vanadium monoboride (Fm-3m) by LDA -> B<sub>0</sub> 263 GPa
MgO<sub>2</sub>Zn (R-3m) by PBEsol -> B<sub>0</sub> 173 GPa
In2AlN3 (I-4m2) by PBE -> B<sub>0</sub> 143 GPa
AlAsGa<sub>2</sub>P<sub>2</sub> (I-4m2) by PBE -> B<sub>0</sub> 72 GPa